Calculated properties

| compound | space group | case | functional | remark | result |
|---|---|---|---|---|---|
| Ni2PtCoGe2 | P4mm | - | DFT-r2SCAN | - | lattice parameter a 3.547 angstrom; c 6.106 angstrom; calculated density 11.17 g/cm³; avg. NN distance rNN 2.348 angstrom; Ge–neighbour distance averaged over the 9 closest atoms 2.462 angstrom |
| rock-salt ZnO | - | (1 1 0) facet, 7.6 Å film | rigid-ion Morse (force field) | - | E_surf 1.95 J/m^2 |
| pyrochlore Mn2Sc2O7 | - | Bi replacing Mn, 1 in 8 | DFT-HSE06 | - | calculated widest band gap in the vicinity of the Fermi level 1.343 eV; calculated HOMO-LUMO gap 1.098 eV; net μ_spin per cell 20 μB; maximum atom-resolved spin moment 2.821 μB |
| Au3Ag2In | P2/m | - | TM | - | DOS near EF (about ±0.4 eV) 0.299 states/eV per atom |
| orthorhombic BaSi2 | - | Tl replacing Si (site 3 of 3), 1 in 16 | DFT-HSE06 | - | lattice parameter a 9.078 angstrom; b-axis length 6.795 angstrom; c 11.59 angstrom; avg. dopant–NN distance (3 neighbors) 2.818 angstrom; relative change in mean atomic volume 2.001 % |
| SrTe2 | I4/mcm | (1 0 0) facet, 3.5 Å film | N12-SX | - | calculated Eg (direct) 1.613 eV |
| AlB2SbAs2 | Cm | - | DFT-HSE06 | doubtful: it relaxed to a cell whose proportions differ from the given one's by over 8% | DOS near EF (about ±0.4 eV) 0.047 states/eV per atom |
| NbMoCr3C2 | Cm | - | DFT-PBEsol | - | aggregate compressional wave velocity VP 7.708 km/s; S-wave velocity of the polycrystalline material 4.096 km/s; θD from the mean sound velocity 621.6 K |
| CoCrLiIO6 | R3 | - | vdW-DF-cx | doubtful: it includes the strain energy of another functional's geometry | energy relative to the composition-weighted average of LiCo2IO6 and LiCr2IO6 in their R3 forms 9.111 meV atom⁻¹ |
| Ni6RhCoRu8 | Cm | - | DFT-PBEsol | - | mean atomic volume 12.2 Å^3/atom |
| tetradymite-type Bi2Te2Se | R-3m | I substituting for Te, 1 in 14 | SCAN+rVV10 | doubtful: it includes the strain energy of another functional's geometry | substitutional energy -0.03 eV |
| Ag8Y | I4/mmm | (1 1 0) facet, 18.6 Å film | r2SCAN+D3(BJ) | - | work function Φ 4.15 eV |